Computed values

Cd2TiSnO6 in R3, +2% biaxial strain in the (0001) plane, other dimensions held by GGA-PBEsol → m<sub>e</sub>* 0.31 m_e
BiSc<sub>3</sub>SeTe<sub>5</sub>, 2D sheet by GGA-PBEsol (remark: doubtful) → E<sub>vac</sub> − E<sub>VBM</sub> 4.9 eV